Calculated properties

Q: What does the RPA on formation and cohesion (on PBEsol's orbitals) give for orthorhombic yttrium monosilicide (space group Pnma)?
A: The formation energy E_f at the RPA level is -0.89 eV per atom and the RPA cohesive energy is 5.08 eV per atom.
In the lab, YSi (Cmcm) shows a formation enthalpy of -135 kJ/mol (298 K).

Task: estimate the DFT-PBE result for KOsO3 (space group Pm-3m).
Answer: E_form -1.23 eV per atom

Q: What does DFT-PBE give for rhombohedral NbEuN2 (space group R-3m)?
A: The B0 is 199 GPa.

Q: What does DFT (r2SCAN) give for cubic CoCs3F5 (space group P-43m)?
A: The site magnetic moment (max.) is 2.47 μB, the magnetisation μ0M is 0.15 T and the lowest energy among non-FM spin configurations, referenced to FM is 0.0 meV per magnetic atom.

Q: What does DFT (r2SCAN) give for K2Be2MnS4 (space group I222)?
A: The magnetic moment per atom is 0.00 Bohr magnetons per atom.

Task: estimate the DFT (r2SCAN) result for orthorhombic NbHfF3 (space group Pmmm).
Answer: B0 71 GPa

Q: What does DFT-PBE give for rhombohedral Zr2TaC2H2 (space group R-3m)?
A: The E_form is -0.75 eV per atom.

Task: estimate the r2SCAN+rVV10 result for trigonal PdRb2C4 (space group P-3m1).
Answer: shear modulus G 14 GPa and elastic modulus 36 GPa